Calculated properties

crystal	case	functional	remark	activation barrier (from the adsorbed state) [eV]	transition-state energy (relative to the separated reactants) [eV]	reverse barrier (from the adsorbed products) [eV]	overall barrier (largest rise from any state to a later one, desorption included) [eV]
β-Si3N4(10-10) (NH2: 4.5 nm⁻², NH: 4.5 nm⁻²)	etch step (*N)SiF3 + HF(g) + NH3(g) → *NH + NH3(g) + SiF4(g) (HF breaking the last Si-N back bond, with NH3 as the proton's relay; once the site has reacted with 2 HF; the site also has a dative bond to *NH2), periodic slab with a lateral area of 1.32 nm²	rev-vdW-DF2//r2SCAN+rVV10	r2SCAN+rVV10 missed its lab check on barriers	0.94	-0.56	1.34	1.52
α-cristobalite SiO2(101) with a single-silanol density of 4.9 nm⁻²	reaction O-H* + WCl6 → O-WCl5* + HCl (first ligand exchange), periodic cell with a 1.63 nm² cross section	HSE06-D3(BJ)//r2SCAN+rVV10	r2SCAN+rVV10 missed its lab check on barriers; a lower path may exist	0.78	0.12	1.18	0.78